Ru2C (Pnnm) (on the lattice of Co2C) was studied in r2SCAN, where its density of states within about 0.2 eV of the Fermi level equals 0.787 states/eV per atom.

Within r2SCAN+rVV10, orthorhombic Zr₂VCN₂ (Imm2, no. 44) is found to have a density of states within about 0.2 eV of the Fermi level of 0.492 states/eV per atom.

Within r2SCAN, Zr2CrMn2Fe (C2/m) (remark: doubtful) is found to have a density of states within about 0.2 eV of the Fermi level of 0.654 states/eV per atom, a spin polarisation near the Fermi level of 34.82 % and a largest spin moment on one atom of 3.059 μB.

tetragonal Cu₂RhTi (I4/mmm, no. 139) was studied in r2SCAN, where its density of states within about 0.2 eV of the Fermi level equals 0.392 states/eV per atom, its mean Fermi velocity equals 4.130 10⁵ m/s, its Drude plasma energy (mean over directions) equals 4.327 eV, its Drude plasma energy (in the basal plane) equals 4.725 eV, its Drude plasma energy (along c) equals 3.391 eV and its resistivity times mean free path, ρλ (mean over directions) equals 14.36 10⁻¹⁶ Ω m².

Within r2SCAN-L, delta-titanium nitride (under biaxial strain of -2.4% in the (111) plane) is found to have a density of states within about 0.2 eV of the Fermi level of 0.416 states/eV per atom, a mean Fermi velocity of 6.988 10⁵ m/s, an energy relative to the unstrained cell of 20.93 meV/atom and a mean in-plane stress, positive in tension of -15.07 GPa.

Within HSE06, tetragonal CuNbBaAs₂ (I4̄m2, no. 119) is found to have a density of states within about 0.2 eV of the Fermi level of 0.541 states/eV per atom.

Within HISS, SrNi2Ga3 (P6/mmm) is found to have a density of states within about 0.2 eV of the Fermi level of 0.495 states/eV per atom.

NiIn2SnBi (P3m1) was studied in revTPSS, where its density of states within about 0.2 eV of the Fermi level equals 0.499 states/eV per atom.

Within WC, tetragonal Cu₂PtMn (I4/mmm, no. 139) (uniaxial [110] strain of +4.5%) is found to have a density of states within about 0.2 eV of the Fermi level of 0.417 states/eV per atom, a mean Fermi velocity of 5.822 10⁵ m/s, a spin polarisation near the Fermi level of -20.94 % and a largest spin moment on one atom of 3.727 μB.

tetragonal NiIr₅ (P4/mmm, no. 123) ((110) plane strained biaxially by +2%, remaining dimensions unchanged) was studied in BEEF-vdW, where its density of states within about 0.2 eV of the Fermi level equals 1.248 states/eV per atom, its energy relative to the unstrained cell equals 21.92 meV/atom and its mean in-plane stress, positive in tension equals 11.93 GPa.

Within MS-B86bl, tetragonal Fe₂ErSi₂ (I4/mmm, no. 139) (under biaxial strain of -1% in the (001) plane) (remark: doubtful) is found to have a density of states within about 0.2 eV of the Fermi level of 1.238 states/eV per atom.

Within r2SCAN, trigonal La₃As₂Bi (P3̄m1, no. 164) (keeping the Y₃As₂Bi lattice) is found to have a density of states within about 0.2 eV of the Fermi level of 0.166 states/eV per atom.